DFT results

## Nb8 O7 Re4 V2 (#123)
r2SCAN, with independent particles results
k_film(365 nm): 2.57
index of refraction of the film at 365 nm: 2.96

## Nb4 O5 Ti1 (#83)
r2SCAN+U, with independent particles results
k_film(365 nm): 2.28
index of refraction of the film at 365 nm: 1.86

## Bi2 S1 Se2 (#164)
r2SCAN with the gap of HSE06, with independent particles results
k_film(365 nm): 3.51
index of refraction of the film at 365 nm: 4.56

## ordered Sb₂Te₀.₅Se₂.₅ (#4)
r2SCAN+rVV10 with the gap of HSE06, with independent particles results
k_film(365 nm): 2.47
index of refraction of the film at 365 nm: 3.82